Within PBEsol, AlCd₂GaIn₂O₈ [R3m, #160] (remark: doubtful: the cell and its end members may not have kept one structure) is found to have a formation energy referenced to the R3m phases of CdInAlO₄ and CdInGaO₄ of 1.432 meV/atom.